Simulation summary

Within ωB97X-D3(BJ), the transition state of the gas-phase ligand exchange Nb(N(CH3)2)5 + Si2H6 → NbH(N(CH3)2)4 + CH3N(CH3)SiH2SiH3 (S = 0 pathway) is found to have a Si-N distance (forming bond) of 2.30 Å and a Si-N Mayer bond order (forming bond) of 0.30. An O atom (of a hydroxyl; neighbours Zn at 2.05 Å (which has 5 O), Zn at 2.06 Å (4 O), In at 2.37 Å (5 O); H at 0.966 Å; 0.97 Å from the defect) at interstitial H (charge +1; as a hydroxyl; nearest metals Zn at 2.5 Å, Zn at 2.6 Å, In at 2.8 Å, Zn at 2.8 Å and Zn at 2.9 Å) in amorphous In-Ga-Zn-O (In:Ga:Zn = 1:1:2) (1 eV broadening, energies calibrated against the measured ZnO peak) was studied in LAK with a full core hole on r2SCAN geometries (remark: such values missed their lab check; a learned potential made the glass), where its onset of the O K-edge absorption (where the cross-section reaches 0.25 Mb) equals 532.64 eV, its centroid of the O K-edge absorption (over 528 to 548 eV) equals 539.03 eV, its peak energy of the O K-edge absorption (1st of 3 peaks) equals 534.7 eV, its peak energy of the O K-edge absorption (2nd of 3 peaks) equals 538.7 eV and its peak energy of the O K-edge absorption (3rd of 3 peaks) equals 546.7 eV. Within DFT-r2SCAN, As on Si's site next to C on Si's site in alpha-quartz SiO2 [P3221] (in its lowest form at each charge) (remark: not checked against measurements) is found to have a lowest principal value of the elastic dipole (positive if it expands the crystal) (charge +1, Fermi level at the valence band top) of -7.8 eV, a middle principal value of the elastic dipole (positive if it expands the crystal) (charge +1, Fermi level at the valence band top) of -6.0 eV and a highest principal value of the elastic dipole (positive if it expands the crystal) (charge +1, Fermi level at the valence band top) of 0.9 eV. Within BEEF-vdW on rev-vdW-DF2 geometries, an ordered monolayer of the phosphonic acid C8H19O3P (R-PO(OH)2 → RPO3H* + H*, R = octyl, H* on a surface anion) on bare rutile GeO2(110) (3.74 × 10¹⁴ molecules/cm², 2 per cell) (remark: this kind of calculation missed its lab check; sensitive to the slab's thickness; such changes were mostly too negative; a proton has passed between the heads, so the equation gives their average form) is found to have a change in work function on coating (the step in the vacuum level, with no band bending) of -2.28 eV. An O atom (bonded to 2 In and 2 Ga; 3.87 Å from the defect) at an O vacancy holding two H (charge 0; as two H on metals; the missing O was bonded to 3 In and 1 Ga; nearest metals In at 1.9 Å, In at 2.1 Å, Ga at 2.4 Å, In at 2.5 Å and In at 3.9 Å) in amorphous ternary oxide containing indium and gallium in a mole ratio of 1 to 1 was studied in DFT-r2SCAN (remark: not checked against measurements; a learned potential made the glass; with the core hole its sign may differ), where its initial-state O 1s binding-energy shift (relative to its element's mean in the defect-free film) equals 0.64 eV and its initial-state O 1s binding-energy shift (relative to the same atom without the defect) equals 0.05 eV. Li on Ru's site in RuTi [Pm-3m] was studied in DFT-r2SCAN (remark: not checked against measurements), where its solution energy (against bulk Li and bulk Ru) equals 2.07 eV. The H_i–Cl_Se center in zinc-blende ZnSe (charge 0, C2v symmetry, local vibrational mode: the 2nd highest of 4, a bend or wag of H across its bonds to Zn and Zn) was studied in DFT-r2SCAN, where its share of the mode's kinetic energy (on the defect's H) equals 0.97, its share of the mode's kinetic energy (on the defect's Cl) equals 0.03 and its angle of the motion from a ⟨100⟩ direction (for the defect's H) equals 0 degrees. Si2H6 on Co/Si-terminated CoSi(100) with 13.7 preadsorbed Si atoms per nm² (in-plane cell area 1.17 nm²) was studied in RPBE//rev-vdW-DF2 (remark: the same calculation in rev-vdW-DF2 missed its lab check on clean surfaces), where its adsorption energy (negative if bound) equals 0.22 eV. Within a mean-field microkinetic model on RPBE//rev-vdW-DF2 (worse than guessing on published processes), thermal ALD of NiSi on Ni/Si-terminated NiSi(010) (axes b < a < c) from Ni(CH2CHCH2)2, then SiH2I2 (doses: 10 Pa for 2 s then 100 Pa for 10 s, with 5 s purges) (remark: this model missed its lab check; growth from the precursor alone may be false; the precursor already loosens a ligand as it lands; the model has no sink for the precursor's carbon, so any that stays limits growth; some by-products' volatility is assumed; saturation is unsure, as dense layers rebuild the surface; self-limited growth, off the film's composition, with solid C favoured; the precursor alone deposits more if its residues can form a compound) is found to have a net Ni growth per cycle (200 °C) of 0.57 atoms/nm² and a net Si growth per cycle (200 °C) of 0.00 atoms/nm². Within ωB97M-V/C-PCM//B3LYP-D4, water-induced Si–H scission in the Si model cluster SiH(SiH3)F-H under aqueous conditions (associative reaction in pure water with 3 more waters included explicitly) (remark: this method missed its lab check; in ωB97M-V/SMD it lies below a neighboring minimum, so is no barrier from that side) is found to have a Gibbs energy of the first transition state relative to the separated reactants (Si-O forms and 2 H transfers, 25 °C) of 74.3 kJ/mol. Within DFT-HSE06, the H_i–C_N center in zinc-blende boron nitride (charge -1, spin 1/2, about Cs symmetry, nucleus: N with 1 H at 1.04 Å and 3 B at 1.53 Å, 2.38 Å from the atom with the most spin) (remark: this charge is never the stable one; the sign means little, as η is near 1) is found to have a quadrupole coupling eQVzz/h of ¹⁴N of 0.38 MHz and a field-gradient asymmetry η of 0.94. Within DFT-HSE06, the W_Hf–Mg_Hf center in ordered Hf0.5Zr0.5O2 [Pc, monoclinic] (polar orthorhombic phase, Hf and Zr in alternate (001) planes, charge -1, spin 1/2, about C1 symmetry, nucleus: O with 1 W at 1.95 Å, 1 Zr at 2.21 Å and 1 Hf at 2.24 Å, 1.95 Å from the atom with the most spin) is found to have an isotropic ¹⁷O hyperfine coupling a of 0.02 MHz, an axial ¹⁷O hyperfine coupling b (A∥ = a + 2b) of -8.98 MHz, a quadrupole coupling eQVzz/h of ¹⁷O of 3.85 MHz, a field-gradient asymmetry η of 0.26, a net spin on the atom (in its Voronoi cell) of 0.059 electrons and a net p spin on the atom (in its PAW sphere) of 0.025 electrons. The F_i–Nb_Zr center in monoclinic zirconium oxide [P2_1/c, monoclinic] (charge -1, spin 1/2, about C1 symmetry, nucleus: Zr with 7 O at 2.05 to 2.30 Å, 3.38 Å from the atom with the most spin) was studied in r2SCAN on HSE06 geometries (remark: not checked against measurements), where its quadrupole coupling eQVzz/h of ⁹¹Zr equals -33.9 MHz. Within r2SCAN+rVV10, vanadium on Zr's site in free-standing monolayer ZrNCl (β) (remark: such values missed their lab check) is found to have a transition level above valence band (+1/0) of 1.35 eV, a transition level below conduction band (+1/0) of 0.84 eV, a transition level relative to the vacuum level (+1/0) of -5.60 eV, a transition level above valence band (0/-1) of 1.90 eV, a transition level below conduction band (0/-1) of 0.29 eV and a transition level relative to the vacuum level (0/-1) of -5.05 eV. the gas-phase dissociative ionization e⁻ + Se(tBu)2 → Se(tBu) + tBu⁺ + 2 e⁻ was studied in CCSD(T)//ωB97X-D3(BJ) (remark: not checked against measurements), where its thermochemical threshold energy at 0 K equals 9.26 eV. Within r2SCAN + Landauer transport, the Σ19 (116)[1-10] symmetric tilt grain boundary in fcc Rh (remark: this method missed its lab check) is found to have a specific resistance of 0.405 fΩ m².